First-principles data

| Crystal | Symmetry | Case | Functional | Remark | Result |
|---|---|---|---|---|---|
| gas-phase reaction SeHBr → Se + HBr | - | - | ωB97M-V//PBE0-D3(BJ) | not checked against measurements | reaction enthalpy at 298 K 153.3 kJ mol⁻¹; ΔrG (298 K, 1 bar) 123 kJ mol⁻¹; ΔrG (500 K, 1 bar) 103 kJ mol⁻¹; ΔrG (700 K, 1 bar) 82 kJ mol⁻¹ |
| amorphous phase of InGaZnO4 (270 K/ps quench) | - | O atom (bonded to 2 Ga and 1 Zn; 3.41 Å from the defect) at an O vacancy holding one H (charge -1; as H on metal; the missing O was bonded to 2 In, 1 Ga and 1 Zn; nearest metals Zn at 1.8 Å, In at 1.8 Å, Ga at 1.9 Å, In at 2.7 Å and Ga at 3.3 Å) | LAK on r²SCAN geometries | such values missed their lab check; a learned potential made the glass; it may ionize in a larger cell; metals trap two of the electrons, and in HSE06 such forms are almost never as stable as charge +1; includes a lasting rearrangement of the glass | ¹⁷O quadrupole coupling constant (C_Q) 4.74 MHz |
| V_O + H near the interface of a-Al2O3 on a-In3GaZn2O8 | - | 1.3 Å into the amorphous In3GaZn2O8 from interface 1 | hybrid DFT (HSE06) | one site in one model; the passivant doesn't stay bonded at the defect | net spin magnetic moment in charge state +2 1 Bohr magnetons; shortest bond length of the H atom, to O, charge state +2 0.984 Å; net atomic charge on the H atom from IAO population analysis, charge state +2 0.37 e; Hirshfeld spin population of the most spin-polarized atom, Ga, charge state +2 0.36 Bohr magnetons |
| wurtzite Ga0.67Sc0.33N(0001) sandwiched between short-circuited Mo-terminated MoN(0001) electrodes | - | 8 cation planes thick, ordered alloy with zigzag chains of the rarer cation, NiAs-type MoN strained to fit the film, single domain | RPBE on r²SCAN+rVV10 geometries | not checked against measurements; an interface reacted | E⊥ in the film (normal to the film plane, negative if opposing P) 0.0 MV/cm |
| the reaction Ru(MeCp)2(g) + CH3CH(CH3)OH(g) → Ru(s) + CH3C(CH3)O(g) + 4 CH3CCH(g) | - | - | CCSD(T) with measured sublimation enthalpies | - | enthalpy of reaction at 298 K 6.82 eV |
| amorphous indium gallium zinc oxide with an atomic ratio of In:Ga:Zn = 4:1:1 | - | O atom (bonded to 3 In and 1 Ga; 3.07 Å from the defect) at an O vacancy (charge +2; the missing O was bonded to 2 In, 1 Ga and 1 Zn; nearest metals Ga at 2.3 Å, In at 2.3 Å, In at 2.5 Å, Zn at 2.7 Å and In at 3.6 Å) | DFT (r2SCAN) | not checked against measurements; a learned potential made the glass; includes a lasting rearrangement of the glass; without the cell's charged background, about 0.2 eV higher per unit of positive charge; with the core hole its sign may differ | initial-state ΔBE(O 1s) vs. the O mean in the defect-free film -0.27 eV; initial-state O 1s core-level binding energy shift relative to the same atom in the defect-free structure -0.25 eV |
| LiIr | P-6m2, hexagonal | - | DFT (r2SCAN) | not checked against measurements | (ħω_p,a)² 77.4 eV²; c-axis Drude plasma energy squared 0.258 eV² |
| substitutional Al (on Si) at the (011) twin interface in Strukturbericht C54 TiSi2 | - | 3.53 solute atoms per nm², with a the shortest axis and c the longest | LAK + Landauer transport | the same calculation in r2SCAN missed its lab check on pure metals' clean boundaries; the solute hardly binds there; the solute's site lies off the boundary plane; may not be converged | additional specific resistance due to the solute 0.125 fΩ m²; RA 0.939 fΩ m²; average electron reflection coefficient 36.6 %; ballistic Landauer conductance per unit area 0.3899 ×10¹⁵ S/m² |
| Rh2Si | Pnma, orthorhombic | off-center C_Si | DFT (r2SCAN) | not checked against measurements | E_f − E_f,min for C sites, Rh-rich limit bounded by zero native defect formation energy 0.00 eV; E_f − E_f,min for C sites, Si-rich limit bounded by zero native defect formation energy 1.21 eV; ΔEf relative to the most stable C site (midpoint chemical potentials) 0.00 eV |
| wurtzite AlN with Zn on 16.7% of the cation sites and Si on 16.7% of the cation sites | - | (0001) film at -3% biaxial strain, one quasi-random Al32Zn8Si8N48 cell | r²SCAN+rVV10 | - | mean Z*⊥(Al), perpendicular to c 2.58 e; mean Z*zz of Al (z ∥ c) 2.71 e; mean Z*⊥(Zn), perpendicular to c 1.69 e; mean Z*zz of Zn (z ∥ c) 1.89 e; mean Z*⊥(Si), perpendicular to c 3.12 e; mean Z*zz of Si (z ∥ c) 3.24 e |
| the reaction BI2* → BI* + I* on Cu(111) | - | - | harmonic transition-state theory on r²SCAN+rVV10//rev-vdW-DF2 | the same calculation in rev-vdW-DF2 missed its lab check on barriers; no saddle, as the path falls straight to the products | log10 of the forward rate coefficient in s⁻¹ at 200 °C 12.0; log10 of the forward rate coefficient in s⁻¹ at 300 °C 12.0; log10 of the forward rate coefficient in s⁻¹ at 400 °C 12.1; log10 of the backward rate constant in site⁻¹ s⁻¹ at 300 °C and unit coverages 5.9 |
| wurtzite zinc(II) oxide | - | Pd incorporated on the Zn sublattice, net spin 3 μB at charge +1 and 2 μB at charge 0 | DD-r²SCAN | - | (+/0) charge transition level above the VBM 1.49 eV; donor ionization energy (+/0) 1.86 eV |
| Rh self-diffusion along the Σ11 (113)[1-10] symmetric tilt grain boundary in fcc Rh | - | - | DFT (r2SCAN) | this method missed its lab check | E_f(V_Rh) 1.55 eV; E^f_SIA (Rh) 4.18 eV |
| 4H-SiC | P63mc | Rh on Si's site, on the hexagonal site of Si, net spin 1 μB at charge 0 and 2 μB at charge -1 | DD-r²SCAN | - | acceptor ionization energy (0/-) 2.28 eV; (0/-) charge transition level below the CBM 1.22 eV |
| gas-phase dissociation GeMe3(iPr)⁺ → GeMe3 + iPr⁺ | - | - | ωB97M-V//ωB97X-D3(BJ) | not checked against measurements | ΔE_diss(0 K) 2.20 eV |
| interstitial Cu in amorphous SrTiO3 | - | charge +1, mean over cells' lowest sites | DFT (r2SCAN) | this method missed its lab check; a learned potential made the glass | nearest-neighbour distance from Cu 1.79 Å |